Calculated properties

Within rev-vdW-DF2, monoclinic Sn3Se3S2Te (space group Cm, No. 8) is found to have a cell volume per atom of 26.3 Å³/atom.